harmonic transition-state theory on RPBE//rev-vdW-DF2 predicts that the ALD surface step RhCl(CO)₂* + O* → RhCl(CO)* + CO₂* on Rh(111) with 9.9 nm⁻² of preadsorbed O (1.01 nm² cell) (remark: the layer rearranges into a higher form than its reference, and a lower one may exist; the search may have missed a lower arrangement of the layer; the barrier may be too low, as DFT didn't follow the whole path; DFT didn't follow the whole path; may be too fast, as any rise to the separated fragments isn't counted) has a log10 of the forward rate constant in s⁻¹ (200 °C, per site at unit coverages) of -1.8, a log10 of the forward rate constant in s⁻¹ (300 °C, per site at unit coverages) of 0.8 and a log10 of the forward rate constant in s⁻¹ (400 °C, per site at unit coverages) of 2.6.
harmonic transition-state theory on optB88-vdW//rev-vdW-DF2 gives the reaction Ir(acac)(CO)₂* → Ir(CH₃C(O)CC(CH₃)O)(CO)₂* + H* on Ir(111) precovered with 15.5 Zn per nm² (1.61 nm² cell, acac: acetylacetonate) (remark: the same calculation in rev-vdW-DF2 missed its lab check on clean surfaces' barriers; may be too fast, as any rise to the separated fragments isn't counted) a log10 of the forward rate constant in s⁻¹ (200 °C) of -17.3, a log10 of the forward rate constant in s⁻¹ (300 °C) of -12.2, a log10 of the forward rate constant in s⁻¹ (400 °C) of -8.5 and a log10 of the reaction probability per collision from the gas (300 °C) of -20.9.
harmonic transition-state theory on r²SCAN+rVV10//rev-vdW-DF2 gives the surface reaction Hf(NH₂)Br₄_ads → Hf(NH)Br₄_ads + H_ads on HfN(100), Hf/N termination (remark: the same calculation in rev-vdW-DF2 missed its lab check on barriers) a log10 of the forward rate constant in s⁻¹ (200 °C) of -0.4, a log10 of the forward rate constant in s⁻¹ (300 °C) of 1.9, a log10 of the forward rate constant in s⁻¹ (400 °C) of 3.5 and a log10 of the backward rate constant in s⁻¹ (300 °C, per site at unit coverages) of -3.8.
harmonic transition-state theory on optB88-vdW//rev-vdW-DF2 predicts that MoF₅* → MoF₄* + F* on Mo(110) precovered with 14.3 Al/nm² (1.12 nm² cell) (remark: the same calculation in rev-vdW-DF2 missed its lab check on clean surfaces' barriers; an adsorbed state may be short-lived; it may split as it lands; may be too fast, as any rise to the separated fragments isn't counted) has a log10 of the forward rate constant in s⁻¹ (200 °C) of 12.4, a log10 of the forward rate constant in s⁻¹ (300 °C) of 12.5 and a log10 of the forward rate constant in s⁻¹ (400 °C) of 12.5.
harmonic transition-state theory on r²SCAN+rVV10//rev-vdW-DF2 predicts that H loss from SiH₂Cl₂* to give SiHCl₂* and H* on the Si-terminated (101̄2) facet of TaSi₂ already carrying 7.9 Br adatoms per nm² (1.53 nm² cell) (remark: the same calculation in rev-vdW-DF2 missed its lab check on clean surfaces' barriers; the surface itself rearranges; an adsorbed state may be short-lived; it may split as it lands; the layer has a lower arrangement that the search missed; the layer rearranges into a higher form than its reference, and a lower one may exist; may include a further rebuilding of the surface; the barrier may be far too high, as the top wasn't joined to the reactant; no saddle, as the path falls straight to the products) has a log10 of the forward rate constant in s⁻¹ (200 °C) of -6.1, a log10 of the forward rate constant in s⁻¹ (300 °C) of -3.3 and a log10 of the forward rate constant in s⁻¹ (400 °C) of -1.2.
harmonic transition-state theory on RPBE//rev-vdW-DF2 predicts that the reaction Ru(acac)3* → Ru(CH3C(O)CC(CH3)O)(acac)2* + H* on Al-terminated RuAl(100) precovered with 2.5 CH3 per nm² (1.61 nm² cell, acac: acetylacetonate) (remark: may be too fast, as any rise to the separated fragments isn't counted) has a log10 of the forward rate constant in s⁻¹ (200 °C) of -13.7, a log10 of the forward rate constant in s⁻¹ (300 °C) of -9.1 and a log10 of the forward rate constant in s⁻¹ (400 °C) of -5.9.
harmonic transition-state theory on RPBE//rev-vdW-DF2 predicts that the reaction Ru(CH2CHCHCH2)(PhEt)* → Ru(cyclo[C(CH2CH2)CHCHCHCHCH])(CH2CHCHCH2)* + H* on Ru(10-15) precovered with 11.8 H per nm² (1.69 nm² cell, PhEt: ethylbenzene) (remark: an adsorbate's ring lies on the surface, and has nearly left its metal; may be too fast, as any rise to the separated fragments isn't counted) has a log10 of the forward rate constant in s⁻¹ (200 °C) of -2.8, a log10 of the forward rate constant in s⁻¹ (300 °C) of -0.2 and a log10 of the forward rate constant in s⁻¹ (400 °C) of 1.6.
harmonic transition-state theory on RPBE//rev-vdW-DF2 predicts that the reaction NiCp(NO)* → Ni(cyclo[CCHCHCHCH])(NO)* + H* on Al-terminated Ni2Al3(10-11) (remark: it probably has a faster way to split; only an estimate, as no saddle converged; further bonds break past the saddle) has a log10 of the forward rate constant in s⁻¹ (200 °C) of 7.5, a log10 of the forward rate constant in s⁻¹ (300 °C) of 8.6, a log10 of the forward rate constant in s⁻¹ (400 °C) of 9.4, a log10 of the backward rate constant in s⁻¹ (300 °C, per site at unit coverages) of 8.4 and a log10 of the reaction probability per collision from the gas (300 °C) of 0.0.